formula  space group  theory  abs. cross section per particle volume (small sphere in water, 400–700 nm) [μm²/μm³]  abs. cross section per particle volume (small sphere in water, 700–1350 nm) [μm²/μm³]
Ti$_{5}$Mo  No. 123  DFT (r2SCAN)  14  5.3
Ti$_{2}$RuZn  No. 123  DFT (r2SCAN)  11  3.2
BaSrPdPt  No. 38  DFT (r2SCAN)  17  6.4
ZrIr2Zn  Fm-3m  DFT (r2SCAN)  13  3.2
MgNbRuRh  No. 216  DFT (r2SCAN)  8.0  3.6
Y$_{4}$ZnN$_{2}$S  No. 187  DFT (r2SCAN)  22  11
ErCu2In  Fm-3m  DFT (r2SCAN)  17  6.5
NiPt2Au  P4mm  DFT (r2SCAN)  16  2.9
Sr$_{3}$Zn$_{3}$In  No. 63  DFT (r2SCAN)  28  5.0
BaNi$_{2}$As$_{2}$  No. 15  DFT (r2SCAN)  26  8.2
Y6SbTe3S2  C2/m  r2SCAN+rVV10  21  11
Mg$_{3}$Pd$_{4}$Pt$_{3}$P$_{2}$  No. 65  DFT (r2SCAN)  18  4.7